Computed values

compound, symmetry, system, functional, remark, result
TaPt3S6Se2, P2/m, "+2% biaxial strain in the (100) plane, other dimensions held", PBE+D3(BJ), -, elastic strain energy 8.093 meV atom⁻¹; avg. in-plane stress (+ = tension) 3.526 GPa
Fe1 Ge1 Ni2, P4/mmm, +2% biaxial strain in the (001) plane, DFT (LDA), not the ground state, electronic density of states near the Fermi level (within about 0.2 eV) 0.891 states/eV per atom; mean Fermi speed 1.890 10⁵ m/s; spin polarisation of the electronic states near the Fermi level -66.05 %; max. atomic spin moment m_s 2.131 Bohr magnetons